Computed values

adsorbate-free Si(001)-(2x1), band of the symmetric Ge-H stretch of GeH3 bonded to Ge (one mode per cell) at the reacting site after the step GeH4(g) → GeH3* + H* (at neighbouring atoms of two dimers in one row (bare Si and bare Ge)), lateral cell size 2.4 nm² by r2SCAN+rVV10 (remark: the product may have lower forms) => harmonic wavenumber 2135 cm-1, anharmonic wavenumber (Morse estimate) 2057 cm-1, harmonic wavenumber with D in place of H 1513 cm-1
gaseous Li(OH)⁺, doublet, cation of: hydroxolithium by ωB97X-D3(BJ) => harmonic wavenumber (mode 1 of 3 in ascending order) 208 cm-1, harmonic wavenumber (mode 2 of 3 in ascending order) 478 cm-1, harmonic wavenumber (mode 3 of 3 in ascending order) 3720 cm-1
4H-SiC, oxygen-oxygen pair (O_C–O_i), 4H polytype, charge +2, Cs symmetry, local vibrational mode: the highest of 2, an asymmetric C-O-Si stretch by RPBE at r2SCAN's lattice => harmonic wavenumber 1128 cm-1
amorphous SiO2 surface with 4.1 OH groups per nm², band of the skeletal bend at Si bonded to C and three O (the higher in wavenumber of 2 such; one mode per cell) at the reacting site after the step O-H* + SiPh(OMe)3 → O-SiPh(OMe)2* + MeOH, lateral cell size 1.5 nm² by r2SCAN+rVV10 (remark: such values missed their lab check in r2SCAN+rVV10; one small patch, and a learned potential made the glass; the product may have lower forms; less sure, as it couples to atoms that were held) => harmonic wavenumber 770 cm-1
(2×1)-reconstructed Ge(100) surface with each dimer capped by one OH and one H and all OH on the same side of the row, loss peak (mostly the O-H stretch of OH bonded to Ge) in the infrared difference spectrum (after less before, reacting groups only, field normal to the surface, 20 cm-1 line width) of the step O-H* + MoO2Cl2 → O-MoO2Cl* + HCl, lateral cell size 1.3 nm² by r2SCAN+rVV10 (remark: the product may have lower forms) => harmonic wavenumber 3754 cm-1
β-Si3N4(0001) with 6.0 NH2/nm² and 6.0 NH/nm², band of the symmetric N-H stretch of weakly hydrogen-bonded NH2 bonded to Si (the lower in wavenumber of 2 such; 2 modes per cell) at the reacting site after the step N-H* + MoCl5 → N-MoCl4* + HCl, lateral cell size 1.5 nm² by rev-vdW-DF2 (remark: such values missed their lab check in r2SCAN+rVV10; the product may have lower forms) => harmonic wavenumber (intensity-weighted mean) 3336 cm-1
alpha-Al2O3 in R-3c, C on Al's site next to C on Al's site, charge +2, Ci symmetry, local vibrational mode: the 2nd highest of 6, shared by the defect's C and C by HSE06 at r2SCAN's lattice (remark: its lab check passed, but had no case like this) => harmonic wavenumber 1531 cm-1
HfZrO4 in Pc, carbon-hydrogen pair (C_O–H_i), polar orthorhombic phase, Hf and Zr in alternate (001) planes, charge +3, at a 3-fold site of O, C1 symmetry, local vibrational mode: the 4th highest of 5 by r²SCAN (remark: its lab check passed, but had no case like this; the structure may be metastable in r2SCAN) => harmonic wavenumber 957 cm-1, harmonic wavenumber (¹³C in place of ¹²C at the defect's C) 934 cm-1, harmonic wavenumber (¹⁸O in place of ¹⁶O at an O 1.44 Å from the defect's C) 943 cm-1
monoclinic HfO2 in P21/c, Si on Hf's site next to interstitial N, charge +3, C1 symmetry, local vibrational mode: the 3rd highest of 4 by RPBE at r2SCAN's lattice (remark: its lab check passed, but had no case like this; may lie within the host's longitudinal optical band) => harmonic wavenumber 827 cm-1
bare Ru(0001), band of the antisymmetric deformation of CH3 bonded to C (2 modes per cell) at the reacting site before the step Et* + H* → C2H6 (earlier: C2H6 dissociates at a bond to H), 1.0 nm² cell by PBEsol (remark: such values missed their lab check in r2SCAN+rVV10) => harmonic wavenumber (intensity-weighted mean) 1393 cm-1
gaseous InFI⁻, singlet, anion of: fluoroiodoindium by ωB97X-D3(BJ) => harmonic wavenumber (mode 1 of 3 in ascending order) 92 cm-1, harmonic wavenumber (mode 2 of 3 in ascending order) 143 cm-1, harmonic wavenumber (mode 3 of 3 in ascending order) 440 cm-1
gaseous ReO2F, name: fluorodioxorhenium by ωB97X-D3(BJ) => harmonic wavenumber (mode 1 of 6 in ascending order) 136 cm-1, harmonic wavenumber (mode 2 of 6 in ascending order) 209 cm-1, harmonic wavenumber (mode 3 of 6 in ascending order) 344 cm-1, harmonic wavenumber (mode 4 of 6 in ascending order) 723 cm-1, harmonic wavenumber (mode 5 of 6 in ascending order) 1058 cm-1, harmonic wavenumber (mode 6 of 6 in ascending order) 1125 cm-1
bixbyite In2O3 in Ia-3, Mo on In's site next to interstitial O, charge +3, C1 symmetry, local vibrational mode: the only one found about its light atoms, mainly a stretch of O-O by HSE06 at r2SCAN's lattice (remark: its lab check passed, but had no case like this; the defect has a further local mode, which wasn't calculated) => harmonic wavenumber 1024 cm-1
wurtzite ZnO, nitrogen substitutional on oxygen (N_O), charge -1, C3v symmetry, local vibrational mode: the 3rd highest of 3, mostly of atoms other than the defect's N, in a phonon gap by RPBE at r2SCAN's lattice (remark: its lab check passed, but had no case like this) => harmonic wavenumber 278 cm-1
gaseous SbFCl, name: chlorofluoroantimony by ωB97X-D3(BJ) => harmonic wavenumber (mode 1 of 3 in ascending order) 170 cm-1, harmonic wavenumber (mode 2 of 3 in ascending order) 392 cm-1, harmonic wavenumber (mode 3 of 3 in ascending order) 628 cm-1
monoclinic ZrO2 in P2_1/c, carbon-carbon pair (C_O–C_O), charge +2, at a 3-fold site of O, C1 symmetry, local vibrational mode: the only one, mainly a stretch of C-C by r²SCAN (remark: its lab check passed, but had no case like this; the structure may be metastable in r2SCAN) => harmonic wavenumber 1913 cm-1, harmonic wavenumber (¹³C in place of ¹²C at both of the defect's C) 1838 cm-1